Q: What does r2SCAN+rVV10 give for C$_9$H$_{15}$N$_3$O$_6$S [P$\bar{1}$]?
A: The average partial charge on carbon by Bader partitioning is 0.60 e, the average partial charge on hydrogen by Bader partitioning is 0.39 e, the average partial charge on oxygen by Bader partitioning is -1.28 e, the average partial charge on nitrogen by Bader partitioning is -1.25 e and the average partial charge on sulfur by Bader partitioning is 0.20 e.

Task: estimate the DFT (r2SCAN) result for Hf1 Mg1 Ni2 [Fm$\bar{3}$m].
Answer: average partial charge on magnesium by Bader partitioning 1.57 e, average partial charge on hafnium by Bader partitioning 1.41 e and average partial charge on nickel by Bader partitioning -1.49 e

Task: estimate the r2SCAN+rVV10 result for Ce2 Hf1 P6 Sr3 [C2/m].
Answer: average partial charge on strontium by Bader partitioning 1.42 e, average partial charge on cerium by Bader partitioning 1.71 e, average partial charge on hafnium by Bader partitioning 1.98 e and average partial charge on phosphorus by Bader partitioning -1.61 e

Q: What does DFT (r2SCAN) give for As3 Ca2 Mn1 Pd4 [P$\bar{4}$m2]?
A: The average partial charge on calcium by Bader partitioning is 1.44 e, the average partial charge on manganese by Bader partitioning is 0.82 e, the average partial charge on palladium by Bader partitioning is -0.56 e and the average partial charge on arsenic by Bader partitioning is -0.49 e.

Task: estimate the DFT (r2SCAN) result for dolomite-type CaSn(BO$_3$)$_2$.
Answer: average partial charge on calcium by Bader partitioning 1.67 e, average partial charge on tin by Bader partitioning 2.66 e, average partial charge on boron by Bader partitioning 2.42 e and average partial charge on oxygen by Bader partitioning -1.53 e

Q: What does DFT (r2SCAN) give for Mo3 Ta5 [C2/m]?
A: The average partial charge on tantalum by Bader partitioning is 0.31 e and the average partial charge on molybdenum by Bader partitioning is -0.52 e.

Task: estimate the DFT (r2SCAN) result for Cs1 Ga1 Ge1 O4 [P6$_3$].
Answer: average partial charge on cesium by Bader partitioning 0.88 e, average partial charge on gallium by Bader partitioning 2.00 e, average partial charge on germanium by Bader partitioning 2.51 e and average partial charge on oxygen by Bader partitioning -1.35 e

Q: What does DFT (r2SCAN) give for Cr2 Ni5 Ru1 [Immm]?
A: The average partial charge on chromium by Bader partitioning is 0.70 e, the average partial charge on nickel by Bader partitioning is -0.22 e and the average partial charge on ruthenium by Bader partitioning is -0.28 e.

Task: estimate the DFT (r2SCAN) result for As3 S2 Sc6 Se1 [C2/m].
Answer: average partial charge on scandium by Bader partitioning 1.66 e, average partial charge on arsenic by Bader partitioning -1.79 e, average partial charge on selenium by Bader partitioning -1.45 e and average partial charge on sulfur by Bader partitioning -1.56 e

Task: estimate the DFT (r2SCAN) result for Ta1 V1 W2 [Fm$\bar{3}$m].
Answer: average partial charge on tantalum by Bader partitioning 0.53 e, average partial charge on vanadium by Bader partitioning 0.85 e and average partial charge on tungsten by Bader partitioning -0.69 e

Task: estimate the DFT (r2SCAN) result for As4 Ga3 Zn1 [I$\bar{4}$2m].
Answer: average partial charge on zinc by Bader partitioning 0.55 e, average partial charge on gallium by Bader partitioning 0.72 e and average partial charge on arsenic by Bader partitioning -0.68 e

Q: What does DFT (r2SCAN) give for Ce1 Co3 Pu4 [P4/mbm]?
A: The average partial charge on cerium by Bader partitioning is 0.59 e, the average partial charge on plutonium by Bader partitioning is 0.69 e and the average partial charge on cobalt by Bader partitioning is -1.12 e.

Task: estimate the DFT (r2SCAN) result for C6 Sc1 Zr5 [C2/m].
Answer: average partial charge on scandium by Bader partitioning 1.73 e, average partial charge on zirconium by Bader partitioning 2.00 e and average partial charge on carbon by Bader partitioning -1.95 e

Q: What does DFT (r2SCAN) give for As1 C1 Hf2 [R3m]?
A: The average partial charge on hafnium by Bader partitioning is 1.82 e, the average partial charge on carbon by Bader partitioning is -2.21 e and the average partial charge on arsenic by Bader partitioning is -1.44 e.

Task: estimate the DFT (r2SCAN) result for Co2 Cu1 Ni3 [P4/mmm].
Answer: average partial charge on cobalt by Bader partitioning 0.16 e, average partial charge on nickel by Bader partitioning -0.11 e and average partial charge on copper by Bader partitioning 0.01 e

Q: What does r2SCAN+rVV10 give for C$_9$H$_6$IN [P2$_1$/c]?
A: The average partial charge on carbon by Bader partitioning is 0.08 e, the average partial charge on hydrogen by Bader partitioning is 0.07 e, the average partial charge on nitrogen by Bader partitioning is -1.30 e and the average partial charge on iodine by Bader partitioning is 0.18 e.

Task: estimate the DFT (r2SCAN) result for Cu1 In2 Pd4 Y1 [R$\bar{3}$m].
Answer: average partial charge on yttrium by Bader partitioning 1.73 e, average partial charge on palladium by Bader partitioning -0.72 e, average partial charge on copper by Bader partitioning 0.19 e and average partial charge on indium by Bader partitioning 0.48 e

Q: What does DFT (r2SCAN) give for URuGa [P-62m]?
A: The average partial charge on uranium by Bader partitioning is 1.25 e, the average partial charge on ruthenium by Bader partitioning is -1.19 e and the average partial charge on gallium by Bader partitioning is -0.07 e.

Task: estimate the r2SCAN+U result for Cl6 In2 Li1 Ti1 [P$\bar{1}$].
Answer: average partial charge on lithium by Bader partitioning 0.92 e, average partial charge on indium by Bader partitioning 0.84 e, average partial charge on titanium by Bader partitioning 1.93 e and average partial charge on chlorine by Bader partitioning -0.76 e

Task: estimate the r2SCAN+rVV10 result for C$_6$H$_{12}$PN$_3$S [R3m].
Answer: average partial charge on carbon by Bader partitioning 0.18 e, average partial charge on hydrogen by Bader partitioning 0.06 e, average partial charge on phosphorus by Bader partitioning 2.47 e, average partial charge on nitrogen by Bader partitioning -1.06 e and average partial charge on sulfur by Bader partitioning -1.08 e

Task: estimate the r2SCAN+rVV10 result for Cl6 S8 W1 [P$\bar{1}$].
Answer: average partial charge on tungsten by Bader partitioning 2.49 e, average partial charge on sulfur by Bader partitioning 0.02 e and average partial charge on chlorine by Bader partitioning -0.44 e

Q: What does r2SCAN+rVV10 give for SrAuSb [P63/mmc]?
A: The average partial charge on strontium by Bader partitioning is 1.46 e, the average partial charge on gold by Bader partitioning is -0.89 e and the average partial charge on antimony by Bader partitioning is -0.57 e.

Task: estimate the DFT (r2SCAN) result for α-AlF3 [R-3c].
Answer: average partial charge on aluminum by Bader partitioning 2.66 e and average partial charge on fluorine by Bader partitioning -0.89 e

Task: estimate the DFT (r2SCAN) result for Rh1 Sr1 Ti1 [P4/nmm].
Answer: average partial charge on strontium by Bader partitioning 1.21 e, average partial charge on titanium by Bader partitioning 1.24 e and average partial charge on rhodium by Bader partitioning -2.45 e